Simulation summary

We ran B3LYP+SOC on Cd2 Hg1 Mg1 S4 (I-42m, #121) (-0.5% (001) biaxial strain) and found that its calculated electronic band gap is 2.5 eV.
We ran MACE-MPA-0+D3(BJ) (machine-learned potential) on Hg6 S5 Se1 (P1, #1) and found that its G_VRH is 14.45 GPa, its aggregate Young's modulus Y (VRH) is 36.52 GPa, its maximum phonon frequency at Γ (simulation cell) is 326.7 cm⁻¹, its mixing energy relative to HgSe and HgS in the P3221 structure is 1.879 meV per atom, its νH is 0.264 and its aggregate compressional wave velocity VP is 2.345 km/s.
We ran r2SCAN+D3(BJ) on I1 O6 Sr2 Tl1 (R3, #146) (remark: doubtful) and found that its hole effective mass (harmonic mean over directions) is 2.591 m0.
When GeSbTe3 (P21/m) is calculated with DFT-LDA (remark: doubtful), the electronic density of states near the Fermi level (within about 0.2 eV) is 0.576 states/eV per atom.
Experimentally, ZnP2 (phase not stated) has a formation enthalpy of -101.7 kJ/mol (298 K). We ran PET-MAD-S 1.6 (machine-learned potential) on zinc diphosphide (I4122, #98) and found that its ΔEf is -0.2 eV per atom.
When Ba2 Ga1 O6 Sb1 (Fm-3m, #225) is calculated with DFT (PBEsol), the νH is 0.255, the aggregate compressional wave velocity VP is 6.151 km/s, the polycrystalline transverse sound velocity is 3.525 km/s and the Debye temperature ΘD from the average sound velocity is 496.1 K.
When Sc2ZrN3 (Immm) is calculated with r2SCAN meta-GGA, the length of lattice vector a is 3.202 Å, the b is 4.519 Å, the lattice constant c is 9.603 Å, the density is 5.334 g/cm^3 and the average nearest-neighbour interatomic distance is 2.259 Å.
When Cu3 Sn1 (P63/mmc, #194) is calculated with r2SCAN meta-GGA (remark: doubtful), the electronic density of states near the Fermi level (within about 0.2 eV) is 0.281 states/eV per atom.